cubic BAs ((001) biaxial strain, ε = -3%) was studied in PET-OMat-S+D3(BJ) (machine-learned potential), where its total energy per atom referenced to zero strain equals 25.25 meV per atom and its mean in-plane stress σ<sub>∥</sub> (positive = tensile) equals -10.34 GPa.
rock salt PbSe in Fm-3m (under uniaxial strain of +1.2% in the [001] direction) was studied in GFN1-xTB (tight binding), where its total energy per atom referenced to zero strain equals 3.232 meV per atom and its uniaxial stress (+ tensile, − compressive) equals 3.240 GPa.
BN in F-43m (-1.5% biaxial strain in the (001) plane) was studied in GGA-PBE, where its total energy per atom referenced to zero strain equals 7.572 meV per atom and its mean in-plane stress σ<sub>∥</sub> (positive = tensile) equals -13.74 GPa.
Within PET-OMat-S (machine-learned potential), O3-NaRhO<sub>2</sub> ((0001) biaxial strain, ε = -1.5%) is found to have a total energy per atom referenced to zero strain of 4.534 meV per atom and a mean in-plane stress σ<sub>∥</sub> (positive = tensile) of -4.456 GPa.
chalcopyrite-type LiPN<sub>2</sub> (ε = +2% along [100], all other strain components zero) was studied in GGA-PBEsol, where its total energy per atom referenced to zero strain equals 2.955 meV per atom and its uniaxial stress (+ tensile, − compressive) equals 5.151 GPa.
Within r²SCAN, w-InN ((0001) biaxial strain, ε = +3.6%) is found to have a total energy per atom referenced to zero strain of 30.27 meV per atom and a mean in-plane stress σ<sub>∥</sub> (positive = tensile) of 8.352 GPa.
Within LDA, SiC in P-6m2 ((0001) biaxial strain, ε = -1.5%) is found to have a total energy per atom referenced to zero strain of 14.45 meV per atom and a mean in-plane stress σ<sub>∥</sub> (positive = tensile) of -11.99 GPa.
Within MEAM (force field), osbornite (TiN) (under uniaxial strain of -1% in the [111] direction) is found to have a total energy per atom referenced to zero strain of 1.392 meV per atom and a uniaxial stress (+ tensile, − compressive) of -4.673 GPa.
Si<sub>2</sub>GeSn in P-4m2 ((001) biaxial strain, ε = -1%) was studied in GGA-PBE, where its total energy per atom referenced to zero strain equals 1.918 meV per atom and its mean in-plane stress σ<sub>∥</sub> (positive = tensile) equals -1.197 GPa.
rock-salt ZrN in Fm-3m (-1.5% biaxial strain in the (001) plane) was studied in PET-OMat-S (machine-learned potential), where its total energy per atom referenced to zero strain equals 9.682 meV per atom and its mean in-plane stress σ<sub>∥</sub> (positive = tensile) equals -8.952 GPa.
griceite (LiF) ((111) biaxial strain, ε = -0.5%) was studied in PBEsol+D3(BJ), where its total energy per atom referenced to zero strain equals 0.278 meV per atom and its mean in-plane stress σ<sub>∥</sub> (positive = tensile) equals -0.889 GPa.
Within CHGNet 0.3.0 (machine-learned potential), alpha-WC ((10-10) biaxial strain, ε = +0.75%) is found to have a total energy per atom referenced to zero strain of 1.654 meV per atom and a mean in-plane stress σ<sub>∥</sub> (positive = tensile) of 3.562 GPa.
Within AM05, B<sub>3</sub>N<sub>2</sub>P in I-4m2 ((100) biaxial strain, ε = +1%) is found to have a total energy per atom referenced to zero strain of 3.115 meV per atom and a mean in-plane stress σ<sub>∥</sub> (positive = tensile) of 6.789 GPa.
Within EAM (force field), Pt in Fm-3m ((001) biaxial strain, ε = -1.2%) is found to have a total energy per atom referenced to zero strain of 3.268 meV per atom and a mean in-plane stress σ<sub>∥</sub> (positive = tensile) of -2.942 GPa.
Within PBEsol+D3(BJ), zinc blende BP in F-43m (ε = -1.5% along [110], all other strain components zero) is found to have a total energy per atom referenced to zero strain of 3.503 meV per atom and a uniaxial stress (+ tensile, − compressive) of -6.486 GPa.
ScAlN<sub>2</sub> in R3m (ε = +1% along [1-100], all other strain components zero) was studied in GGA-PBEsol, where its total energy per atom referenced to zero strain equals 0.953 meV per atom and its uniaxial stress (+ tensile, − compressive) equals 2.702 GPa.